{"formula": "La-Pt-Bi compound La3Pt3Bi4", "sg": "I-43d", "case": "+2% (001) biaxial strain, out-of-plane dimension fixed", "xc": "PET-OMAD-S (machine-learned potential)", "energy relative to the unstrained structure [meV per atom]": 10.04, "half-trace of the in-plane stress tensor (compression negative) [GPa]": 2.979}
{"formula": "Ag6Si (silver silicide)", "sg": "P4/mmm", "xc": "DFT-LDA", "ΔH_f [eV/atom]": 0.08}
{"formula": "HfCr3Al2C2 (hafnium chromium aluminum carbide)", "sg": "P3m1", "xc": "HSE06 hybrid DFT", "D(E) averaged from about 0.2 eV below to about 0.2 eV above E_F [states/eV per atom]": 0.263, "Voigt–Reuss–Hill shear modulus [GPa]": 140.9, "aggregate Young's modulus Y (VRH) [GPa]": 339.5, "elastic tensor component C11 [GPa]": 372.7, "elastic tensor component C12 [GPa]": 90.54, "elastic tensor component C13 [GPa]": 118.1}
{"formula": "Y8C2BiPb3", "sg": "Amm2", "xc": "DFT (PBEsol)", "theoretical band gap [eV]": 0.00}
{"formula": "ordered Sn0.5Ge0.125Si0.375", "sg": "Cm", "case": "-0.8% biaxial strain parallel to (001)", "xc": "r2SCAN meta-GGA", "D(E) averaged from about 0.2 eV below to about 0.2 eV above E_F [states/eV per atom]": 0.033, "energy relative to the unstrained structure [meV per atom]": 1.364, "half-trace of the in-plane stress tensor (compression negative) [GPa]": -0.947}
{"formula": "NiCo3B2 (nickel cobalt boride)", "sg": "Fmm2", "xc": "RPA@PBEsol", "remark": "doubtful: it includes the strain energy of another functional's geometry", "ΔH_f [eV/atom]": -0.14}
{"formula": "Hg3GeO4", "sg": "P1", "case": "-0.75% biaxial strain in the (100) plane", "xc": "rev-vdW-DF2", "electron effective mass m* [m_0]": 0.59}
{"formula": "VNi3Se4", "sg": "P-42m", "case": "+2% biaxial strain in the (001) plane", "xc": "r2SCAN meta-GGA", "out-of-plane strain normal to (001) [%]": -1.208}